Computed values

α-V2O5 (space group Pmmn), neutral O vacancy (2-fold site), 28-atom cell
functional: PBEsol
mean outward shift of the defect site's first shell of neighbours: -0.084 Å
largest shift of a host atom: 2.385 Å